Computed values

According to DD-RSH-CAM, As on N's site in YAl3N4 (Cm) (an ordered alloy, on the 2a site with 4 Al neighbours at a mean 2.02 Å) has a distance from the As atom to its nearest neighbour, Al (charge 0) of 2.43 Å and a displacement of the As atom from the lattice site (charge 0) of 0.18 Å.

At the DD-RSH-CAM level, Asᵢ in YAG (Y₃Al₅O₁₂) (remark: the guest may have taken a host atom's site; this charge state isn't settled) shows a distance from the As atom to its nearest neighbour, Al (charge -3) of 2.27 Å.

At the DD-RSH-CAM level, As_N in AlN shows a distance from the As atom to its nearest neighbour, Al (charge 0) of 2.23 Å, a displacement of the As atom from the lattice site (charge 0) of 0.05 Å, a distance from the As atom to its nearest neighbour, Al (charge -1) of 2.24 Å and a displacement of the As atom from the lattice site (charge -1) of 0.13 Å.

At the r2SCAN level, As on F's site in alpha-AlF3 (R-3c) shows a distance from the As atom to its nearest neighbour, Al (charge -2) of 2.25 Å and a displacement of the As atom from the lattice site (charge -2) of 1.05 Å.

According to r2SCAN, As on O's site in alpha-Al2O3 (R-3c) has a distance from the As atom to its nearest neighbour, Al (charge 0) of 2.13 Å, a displacement of the As atom from the lattice site (charge 0) of 0.20 Å, a distance from the As atom to its nearest neighbour, Al (charge -1) of 2.11 Å and a displacement of the As atom from the lattice site (charge -1) of 0.15 Å.

At the r2SCAN level, As_N in ordered Ga₀.₁₂₅Al₀.₈₇₅N (Cm) (ordered alloy, 2a site coordinated by 3 Al and 1 Ga at an average distance of 1.91 Å) shows a distance from the As atom to its nearest neighbour, Al (charge 0) of 2.21 Å and a displacement of the As atom from the lattice site (charge 0) of 0.04 Å.